beryllium chloride (BeCl2) (space group No. 142) / r2SCAN+rVV10 / net spin moment: 0.00 μB per atom
LiGe2Br5 (space group No. 44) / r2SCAN+rVV10 / net spin moment: 0.00 μB per atom
Ti2Sc (space group No. 191) / r2SCAN meta-GGA / net spin moment: 0.00 μB per atom
Zn7CdK8As8 (space group No. 187) / r2SCAN+rVV10 / net spin moment: 0.00 μB per atom